{"compound": "(001) cubic SnTe2 surface", "space_group": "Pa-3", "system": "slab thickness = 7.5 Å", "method": "DFT-r2SCAN", "electron affinity χ [eV]": 3.70}
{"compound": "trigonal GaInSe2", "space_group": "P-3m1", "system": "two-dimensional crystal, N = 3 layers", "method": "r2SCAN+rVV10", "remark": "doubtful", "electron affinity χ [eV]": 4.53}
{"compound": "In2GaAlAs4", "space_group": "Cm", "system": "(010) surface, 8.3 Å film", "method": "DFT-PBEsol", "electron affinity χ [eV]": 4.02}
{"compound": "InGaZnO4", "space_group": "R3m", "system": "(11-20) surface, 4.9 Å film", "method": "DFT (LDA)", "remark": "doubtful: the cells may differ in a second way, such as a distortion that only some of them made, so their differences needn't come from the stated change", "electron affinity χ [eV]": 4.92}
{"compound": "Si", "space_group": "C2/m", "system": "(001) surface, 14.1 Å film, hydrogen-capped", "method": "HSE06@PBE", "electron affinity χ [eV]": 3.71}
{"compound": "TiHfS2Se2", "system": "two-dimensional crystal", "method": "AM05", "electron affinity χ [eV]": 5.38}
{"compound": "MoWS4", "system": "two-dimensional crystal", "method": "DFT-r2SCAN", "electron affinity χ [eV]": 4.26}
{"compound": "monoclinic SnGeSeTe", "space_group": "Pm", "system": "two-dimensional crystal, N = 2 layers", "method": "DFT (LDA)", "remark": "doubtful", "electron affinity χ [eV]": 4.90}